Simulation summary

| crystal | space group | system | functional | result |
|---|---|---|---|---|
| chalcopyrite CuGaSe2 | I-42d | (110) surface, 5.9 Å thick | DFT-PBEsol | ionization energy 5.3 eV |
| Al3As2Sb | P3m1 | - | DFT-PBE | average volume per atom 26 Å³/atom |